Compound & System & Method & Remark & Result \\
\hline
bare (010) surface of NiSi (space group Pnma, b < a and b < c) & surface Ni atom (bonded to 6 Si; 2.0 Å below the surface's top heavy atom; one of 4 alike) & RPBE ΔSCF on r2SCAN+rVV10 geometries & its lab check passed, but had no case like this; the thin slab distorts; the surface is metastable, as it has a lower form; its calibration, in a metal, may not carry over & Ni 2p3/2 XPS peak position on a Fermi-referenced binding-energy scale calibrated with one measured line 853.51 eV \\
bare NiAl (110) substrate & surface Ni atom (bonded to 6 Al and 4 Ni, and to S of the adsorbate; 0.1 Å above the adsorbate-free surface's top heavy atom) beside intact adsorbed H2S, θ = 1.08 nm⁻² & PBEsol ΔSCF on r2SCAN+rVV10 geometries & its lab check passed, but had no case like this & Ni 2p3/2 XPS peak position on a Fermi-referenced binding-energy scale calibrated with one measured line 852.76 eV; Ni 2p3/2 chemical shift referenced to the substrate's own Ni 2p3/2 line -0.11 eV \\